Q: What does PBEsol ΔSCF on r2SCAN+rVV10 geometries give for a surface Cu atom (bonded to 9 Cu, and to I and Sn of the adsorbate; level with the adsorbate-free surface's top heavy atom; one of 2 alike) beside reacted SnI4 (split into I2Sn (on Cu) and 2 × I (on Cu)) on bare (111)-oriented copper surface (areal coverage of 1.14 per square nanometer) (remark: its lab check passed, but had no case like this; other products may be lower)?
A: The copper 2p3/2 electron binding energy below the Fermi level after calibration against a single experimental peak is 932.88 eV and the Cu 2p3/2 binding energy shift relative to the substrate peak is 0.07 eV.